Calculated properties

According to rev-vdW-DF2, loss of one F atom from adsorbed SiCl3F to the surface, forming SiCl3* and F*, on Si-terminated TaSi2(10-12) (remark: not checked against measurements) has a reaction energy (each species adsorbed separately) of -0.46 eV.
At the optB88-vdW//rev-vdW-DF2 level, the surface reaction CH2CHCCH(ads) → CH2CHCC(ads) + H(ads) on the Mo/N-terminated (001) plane of β-Mo2N (remark: not checked against measurements; the program warned about an electronic state) shows a reaction energy (each species adsorbed separately) of 0.04 eV.
According to r2SCAN+rVV10//rev-vdW-DF2, the reaction Ru(EtCp)(dmpd)* → Ru(CH3C(CH2)CHC(CH2)CH2)(EtCp)* + H* on Ru(10-15) (dmpd: 2,4-dimethylpentadienyl) (remark: this method puts whole depositions too far uphill) has a reaction energy (each species adsorbed separately) of -1.41 eV.
At the r2SCAN+rVV10 level, the reaction RuO4 → RuO3* + O* at a full inhibitor layer of ethanethiol (bound by EtSH → C2H5S* + ½ H2; 6.1 per nm²), less one molecule per cell, on clean (111) surface of copper (1.48 nm² supercell) (remark: not checked against measurements) shows a reaction energy (from the separated reactants to the adsorbed products) of -2.50 eV.
According to r2SCAN on r2SCAN+rVV10 geometries, the reaction Si-N + H2O → Si-OH + H-N of one molecule with one Si-N bond in hydrogenated amorphous SiCN with 21 atomic percent hydrogen (simulated as Si46N32C26H28) (a single typical 1.79 Å bond between the attacked Si (bound to 4 N) and the leaving N (bound to 3 Si, angles to the bond 115° and 124°)) (remark: the same calculation in r2SCAN+rVV10 missed its lab check on reaction energies; the glass is a bond-switching model; this glass's gap and easiest reactions may be those of defects) has a reaction energy (from the free gas and the empty glass, negative if favourable) of 1.63 eV.
At the optB88-vdW//r2SCAN+rVV10 level, the reaction Hf(NMe2)4 → Hf(NMe2)3* + NMe2* (Hf(NMe2)4 = tetrakis(dimethylamido)hafnium) on bare WC(0001), ending in W (0.88 nm² supercell) (remark: not checked against measurements) shows a reaction energy (from the separated reactants to the adsorbed products) of -2.90 eV.
At the rev-vdW-DF2 level, the surface reaction MoO(OH)Cl2* + H* ⟶ MoOCl2* + H2O* on the Mo(110) slab (remark: this method puts whole depositions too far uphill) shows a reaction energy (each species adsorbed separately) of 1.18 eV.
According to r2SCAN+rVV10, the reaction O-H* + HfCl4 → O-HfCl3* + HCl at a full inhibitor layer of hexanethiol (bound by HexSH + OH* → C6H13S* + H2O; 4.2 per nm²), less one molecule per cell, on amorphous HfO2 with 6.7 OH per nm² (1.19 nm² cell) (remark: not checked against measurements; one patch of a glass that a learned potential made; the separated products may be too high) has a reaction energy (from the separated reactants to the separated products) of -0.99 eV.
At the r2SCAN+rVV10 level, the reaction O-[C6H15Si]* + Ru(EtCp)2 → O-Ru(EtCp)* + [C6H15Si]EtCp (Ru(EtCp)2 = bis(ethylcyclopentadienyl)ruthenium) at a full inhibitor layer of butyl(dimethylamino)dimethylsilane (bound by SiMe2(nBu)(NMe2) + H* → SiC6H15* + C2H7N; 2.1 per nm²), less one molecule per cell, on amorphous SiO2 surface bearing 4.1 OH groups per nm² (1.45 nm² supercell) (remark: not checked against measurements; one patch of a glass that a learned potential made; the slab has a lower form) shows a reaction energy (from the separated reactants to the adsorbed products) of 2.36 eV and a reaction energy (from the separated reactants to the separated products) of 3.42 eV.
At the r2SCAN+rVV10//rev-vdW-DF2 level, loss of one H atom from adsorbed CNH2 to the surface, forming CNH* and H*, on Si-terminated NiSi2(111) (remark: not checked against measurements) shows a reaction energy (each species adsorbed separately) of -0.29 eV.
At the HSE06-D3(BJ)//r2SCAN+rVV10 level, the reaction SiCl2(g) → SiCl2* (addition to dangling bonds; the Si atom bridges the two sites) at two neighbouring rebonded atoms at a step's foot (bare Si and bare Si) on clean Si(001)-(2×1) surface with rebonded SB step edges (4.73 nm² surface cell) (remark: not checked against measurements; a structure isn't fully relaxed; the steps were kept buckled, though a level form with spins is lower in some methods) shows a reaction energy (from the separated reactants to the product) of -3.26 eV.
At the optB88-vdW//rev-vdW-DF2 level, the reaction CH2NH* → CH2* + NH* on Si-terminated TiSi(210) (axes b < c < a) (remark: not checked against measurements) shows a reaction energy (each species adsorbed separately) of -1.09 eV.
At the optB88-vdW//rev-vdW-DF2 level, the surface reaction CoCl2* + Al* ⟶ AlCl* + CoCl* on the Co(0001) slab (remark: this method puts whole depositions too far uphill) shows a reaction energy (each species adsorbed separately) of -0.44 eV.
According to optB88-vdW//r2SCAN+rVV10, the reaction MoO2Cl2 → MoO2Cl* + Cl* on bare CoSi2(111), ending in a Si-Co-Si trilayer (1.10 nm² cell) (remark: not checked against measurements; other bonds change too) has a reaction energy (from the separated reactants to the adsorbed products) of -2.48 eV.
At the RPBE//rev-vdW-DF2 level, cyclo[CH(O)CHCH2CH2CHCH](ads) + O(ads) → cyclo[CH(O)CHCH2CHCHCH](ads) + OH(ads) on Rh(211) (remark: not checked against measurements) shows a reaction energy (each species adsorbed separately) of -0.55 eV.
According to HSE06-D3(BJ)//r2SCAN+rVV10, the reaction Sn (adatom) + Ge (top layer) → Sn (top layer) + Ge (adatom) (an adatom's exchange into the top layer) on clean Si(001)-2×1 terminated by a monolayer of Ge (2.36 nm² surface cell) (remark: not checked against measurements) has a reaction energy of 0.51 eV and a reaction energy (to the product, at the best site found) of 0.19 eV.
According to optB88-vdW//rev-vdW-DF2, loss of one H atom from adsorbed CH2 to the surface, forming CH* and H*, on Si-terminated Mo5Si3(110) (remark: not checked against measurements) has a reaction energy (each species adsorbed separately) of -0.17 eV.
According to r2SCAN+rVV10//rev-vdW-DF2, splitting of chemisorbed OSiO into adsorbed SiO and an oxygen adatom on Al-terminated θ-CuAl2(001) (remark: not checked against measurements; the surface itself rearranges) has a reaction energy (each species adsorbed separately) of -0.27 eV.
At the optB88-vdW//rev-vdW-DF2 level, the reaction Ti(cyclo[CCHCHCHCH])* → Ti* + cyclo[CCHCHCHCH]* on Si-terminated C49-TiSi2(021) (axes a < c < b) (remark: this method puts whole depositions too far uphill) shows a reaction energy (each species adsorbed separately) of 1.49 eV.
At the HSE06-D3(BJ)//r2SCAN+rVV10 level, the etch step (*N)3Si(NH2) + HF(g) + H2O(g) → (*N)2SiF(NH2) + *NH + H2O(g) (HF breaking the Si-N back bond, with H2O as the proton's relay) on a-Si3N4 with 4.3 NH2/nm² and 4.3 NH/nm² (at the silicon atom originally bound to nitrogen at 1.72, 1.75, 1.77 and 1.77 Å, with the 1.77 Å bond being cleaved, 1.16 nm² slab model) (remark: not checked against measurements; its edge-sharing tetrahedra may be unusually reactive; one patch of a glass that a learned potential made; one site of one small amorphous model; the surface is metastable, as it has a lower form) shows a reaction energy (from the separated reactants to the separated products) of -1.05 eV, a reaction energy (from the separated reactants to the adsorbed products, before desorption) of -1.47 eV and a desorption energy of the gaseous product of 0.42 eV.
According to optB88-vdW//rev-vdW-DF2, the surface step SiH3OC(CH3)(CHC(CH3)(O))* → acac* + SiH3* on the Ni/Si-terminated NiSi(111) surface (acac: acetylacetonate) (remark: not checked against measurements; a lower, chelated state may have been missed) has a reaction energy (each species adsorbed separately) of -0.74 eV.
According to optB88-vdW//rev-vdW-DF2, the reaction Al(CH3CH(CH2)CH3)(CH2CHCH2)* → Al(CH3CH(CH2)CH3)* + CH2CHCH2* on Al/Ni-terminated NiAl(110) (remark: this method puts whole depositions too far uphill) has a reaction energy (each species adsorbed separately) of 0.17 eV.
According to r2SCAN+rVV10//rev-vdW-DF2, loss of one H atom from adsorbed CH3C(CH2)C(CH2)CH2 to the surface, forming CH2C(CH2)C(CH2)CH2* and H*, on Al-terminated RuAl(100) (remark: not checked against measurements) has a reaction energy (each species adsorbed separately) of -0.08 eV.
At the RPBE//rev-vdW-DF2 level, the surface step MoF* + H* → Mo* + HF* over Si-terminated Mo3Si(110) (remark: this method puts whole depositions too far uphill) shows a reaction energy (each species adsorbed separately) of 1.42 eV.